First-principles data

SiH3N(CH2)(CH3) + CHF3 abstraction channel of the gas-phase SiH3N(CH3)2 + CF3 reaction | ωB97X-D3(BJ) | bond length r(C–H) (reactant 1, reacting bond) 1.11 Å | Mayer bond order of the reacting C-H bond in the first reactant 0.96 | q_Hirshfeld(C) at the reaction site in the first reactant -0.06 e
transition state of the gas-phase abstraction Cu(Me-amd) + O → Cu(CH3NC(CH2)NCH3) + OH, triplet path; Me-amd: N,N'-dimethylacetamidinate | ωB97X-D3(BJ) | breaking C–H bond length 1.34 Å | Mayer bond order of the breaking C–H bond 0.51 | interatomic distance R(O-H) of the incipient bond 1.21 Å | Mayer bond order between the bond-forming O and H atoms 0.47
the transition state of the gas-phase abstraction Ru(MeCp)2 + OH → Ru(cyclo[C(CH2)CHCHCHCH])(MeCp) + H2O, doublet path | ωB97X-D3(BJ) | breaking C–H bond length 1.21 Å | Mayer bond order of the breaking C–H bond 0.70 | interatomic distance R(O-H) of the incipient bond 1.34 Å | Mayer bond order between the bond-forming O and H atoms 0.34
Nb(CH2)(CH3)2Cl2 + NH3 abstraction channel of the gas-phase Nb(CH3)3Cl2 + NH2 reaction | ωB97X-D3(BJ) | bond length r(C–H) (reactant 1, reacting bond) 1.10 Å | Mayer bond order of the reacting C-H bond in the first reactant 0.92 | Hirshfeld atomic charge on niobium in reactant 1 0.79 e | q_Hirshfeld(C) at the reaction site in the first reactant -0.28 e
the gas-phase abstraction Rh(MeCp)(chd) + OH → Rh(cyclo[CH2CHCHCHCHCH])(MeCp) + H2O, chd: 1,3-cyclohexadiene | ωB97X-D3(BJ) | bond length r(C–H) (reactant 1, reacting bond) 1.11 Å | Mayer bond order of the reacting C-H bond in the first reactant 0.94 | Hirshfeld atomic charge on rhodium in reactant 1 0.33 e | q_Hirshfeld(C) at the reaction site in the first reactant -0.08 e
the product complex of the gas-phase abstraction Cu(P(CH3)3)Cp + O → Cu(P(CH2)(CH3)2)Cp + OH, triplet | ωB97X-D3(BJ) | C–H separation for the bond that undergoes scission in the reaction 4.03 Å | C-H Mayer bond order (bond broken by the reaction) 0.00 | O-H internuclear distance for the bond formed in going from reactants to products 0.96 Å | MBO(O–H) for the bond formed during the reaction 0.97
transition state of the gas-phase abstraction Ru(CH2CHCH2)2(cod) + H → Ru(cyclo[CH2CH2CHCHCH2CHCHCH])(CH2CHCH2)2 + H2, doublet path; cod: 1,5-cyclooctadiene | ωB97X-D3(BJ) | breaking C–H bond length 1.29 Å | Mayer bond order of the breaking C–H bond 0.55 | r_H–H (bond being formed) 1.01 Å | H-H Mayer bond order (forming bond) 0.41
gas-phase abstraction Mo((CH3)3CN)2Cl2 + H → Mo(CH3C(CH2)(CH3)N)((CH3)3CN)Cl2 + H2 | ωB97X-D3(BJ) | bond length r(C–H) (reactant 1, reacting bond) 1.10 Å | Mayer bond order of the reacting C-H bond in the first reactant 0.97 | Hirshfeld atomic charge on molybdenum in reactant 1 0.70 e | q_Hirshfeld(C) at the reaction site in the first reactant -0.11 e
reactant complex of the gas-phase abstraction Ru(CH2CHCHCH2)(PhEt) + NH2 → Ru(cyclo[C(CH2CH2)CHCHCHCHCH])(CH2CHCHCH2) + NH3, doublet; PhEt: ethylbenzene | ωB97X-D3(BJ) | C–H separation for the bond that undergoes scission in the reaction 1.10 Å | C-H Mayer bond order (bond broken by the reaction) 0.97 | N-H internuclear distance for the bond formed in going from reactants to products 2.89 Å | MBO(N–H) for the bond formed during the reaction 0.00
gas-phase abstraction Ti(N(CH3)2)3Cp + OH → Ti(CH3NCH2)(N(CH3)2)2Cp + H2O | ωB97X-D3(BJ) | bond length r(C–H) (reactant 1, reacting bond) 1.11 Å | Mayer bond order of the reacting C-H bond in the first reactant 0.95 | Hirshfeld atomic charge on titanium in reactant 1 0.44 e | q_Hirshfeld(C) at the reaction site in the first reactant -0.07 e
the transition state of the gas-phase abstraction Cu(dmap)2 + OH → Cu(CH3N(CH3)CHCH(CH3)O)(dmap) + H2O, singlet path; dmap: 1-dimethylamino-2-propoxide | ωB97X-D3(BJ) (remark: spin-contaminated) | breaking C–H bond length 1.22 Å | Mayer bond order of the breaking C–H bond 0.65 | interatomic distance R(O-H) of the incipient bond 1.36 Å | Mayer bond order between the bond-forming O and H atoms 0.35
gas-phase reaction Rh(C2H4)(acac) + CH4 → RhH(C2H4)(acac)(CH3), acac: acetylacetonate | ωB97X-D3(BJ) | d(C–H) of the broken bond in the product 1.89 Å | residual C···H Mayer bond order in the product after cleavage of that bond 0.15 | new Rh–C bond length in the product 2.04 Å | Mayer bond order of the new Rh-C bond in the product 0.96 | new Rh–H bond length in the product 1.50 Å | Mayer bond order of the new Rh-H bond in the product 0.84
gas-phase abstraction Cu(P(CH3)3)Cp + CH3 → Cu(P(CH2)(CH3)2)Cp + CH4 | ωB97X-D3(BJ) | bond length r(C–H) (reactant 1, reacting bond) 1.10 Å | Mayer bond order of the reacting C-H bond in the first reactant 0.94 | Hirshfeld atomic charge on copper in reactant 1 0.28 e | q_Hirshfeld(C) at the reaction site in the first reactant -0.17 e
prereactive complex in the gas-phase abstraction reaction of Al(C2H5)3 with NH2 forming Al(C2H4)(C2H5)2 and NH3, 2S+1 = 2 | ωB97X-D3(BJ) | C–H separation for the bond that undergoes scission in the reaction 1.10 Å | C-H Mayer bond order (bond broken by the reaction) 0.96 | N-H internuclear distance for the bond formed in going from reactants to products 3.12 Å | MBO(N–H) for the bond formed during the reaction 0.00
reactant complex of the gas-phase abstraction Ir(cod)Cp + CH3 → Ir(cyclo[CH2CH2CHCHCH2CHCHCH])Cp + CH4, doublet; cod: 1,5-cyclooctadiene | ωB97X-D3(BJ) | C–H separation for the bond that undergoes scission in the reaction 1.10 Å | C-H Mayer bond order (bond broken by the reaction) 0.94 | C-H internuclear distance for the bond formed in going from reactants to products 3.05 Å | MBO(C–H) for the bond formed during the reaction 0.00
V(N(CH3)2)4(g) + OH(g) → V(CH3NCH2)(N(CH3)2)3(g) + H2O(g) | ωB97X-D3(BJ) | bond length r(C–H) (reactant 1, reacting bond) 1.10 Å | Mayer bond order of the reacting C-H bond in the first reactant 0.94 | Hirshfeld atomic charge on vanadium in reactant 1 0.43 e | q_Hirshfeld(C) at the reaction site in the first reactant -0.07 e
the gas-phase abstraction Ni(Me-amd)2 + CH3 → Ni(CH3NC(CH3)NCH2)(Me-amd) + CH4, Me-amd: N,N'-dimethylacetamidinate | ωB97X-D3(BJ) | length of the newly formed C–H bond in the second product 1.10 Å | Mayer bond order (MBO) of the newly formed C–H bond in the second product 1.00 | Hirshfeld atomic charge of C in the second reaction product -0.17 e
SiH3N(CH2)(CH3) + NH3 abstraction channel of the gas-phase SiH3N(CH3)2 + NH2 reaction | ωB97X-D3(BJ) | bond length r(C–H) (reactant 1, reacting bond) 1.11 Å | Mayer bond order of the reacting C-H bond in the first reactant 0.96 | q_Hirshfeld(C) at the reaction site in the first reactant -0.06 e
gas-phase abstraction reaction of F atoms with SiH(CH3)3 to give SiH(CH2)(CH3)2 and HF | ωB97X-D3(BJ) | bond length r(C–H) (reactant 1, reacting bond) 1.10 Å | Mayer bond order of the reacting C-H bond in the first reactant 0.93 | q_Hirshfeld(C) at the reaction site in the first reactant -0.24 e
oxidative addition Co(CH2CHCH2)(CO)2(g) + CH4(g) → CoH(CH2CHCH2)(CH3)(CO)2(g) | ωB97X-D3(BJ) (remark: a species has a lower, rearranged form; the path may end in a higher isomer of the product) | d(C–H) of the broken bond in the product 3.53 Å | residual C···H Mayer bond order in the product after cleavage of that bond 0.08 | new Co–C bond length in the product 2.05 Å | Mayer bond order of the new Co-C bond in the product 0.82 | new Co–H bond length in the product 1.50 Å | Mayer bond order of the new Co-H bond in the product 0.69
reactant complex of the gas-phase abstraction Ru(MeCp)2 + CH3 → Ru(cyclo[C(CH2)CHCHCHCH])(MeCp) + CH4, 2S+1 = 2 | ωB97X-D3(BJ) | C–H separation for the bond that undergoes scission in the reaction 1.10 Å | C-H Mayer bond order (bond broken by the reaction) 0.95 | C-H internuclear distance for the bond formed in going from reactants to products 3.65 Å | MBO(C–H) for the bond formed during the reaction 0.00
reactant complex of the gas-phase abstraction Rh(EtCp)(CO)2 + Cl → Rh(cyclo[C(CH2CH2)CHCHCHCH])(CO)2 + HCl, 2S+1 = 2 | ωB97X-D3(BJ) | C–H separation for the bond that undergoes scission in the reaction 1.10 Å | C-H Mayer bond order (bond broken by the reaction) 0.97 | Cl-H internuclear distance for the bond formed in going from reactants to products 2.93 Å | MBO(Cl–H) for the bond formed during the reaction 0.00
Ni(tmeda)Cl2 + O → Ni(CH3N(CH3)CH2CHN(CH3)CH3)Cl2 + OH in the gas phase, tmeda: tetramethylethylenediamine | ωB97X-D3(BJ) | bond length r(C–H) (reactant 1, reacting bond) 1.11 Å | Mayer bond order of the reacting C-H bond in the first reactant 0.93 | Hirshfeld atomic charge on nickel in reactant 1 0.28 e | q_Hirshfeld(C) at the reaction site in the first reactant -0.02 e